DFT results

We ran DFT-HSE06 on monoclinic Sn4AsBr5 (space group C2/m, no. 12) and found that its average distance from Br to its 3 nearest neighbors is 3.015 Å. We ran r2SCAN+D3(BJ) on monoclinic LuBrI2 (space group P21/m, no. 11) and found that its average distance from Br to its 3 nearest neighbors is 2.917 Å.